Computed values

- Au$_4$SnSiBi$_4$ (#6): DFT (PBEsol) minimum distance from Si to its nearest neighbors 2.396 angstrom, longest Si bond length in the first coordination shell 2.498 angstrom
- SiO$_2$ (#9): r2SCAN meta-GGA minimum distance from Si to its nearest neighbors 1.603 angstrom, longest Si bond length in the first coordination shell 1.614 angstrom
- CdSnSiO$_5$ (#15): HSE06 hybrid DFT minimum distance from Si to its nearest neighbors 1.633 angstrom, longest Si bond length in the first coordination shell 1.637 angstrom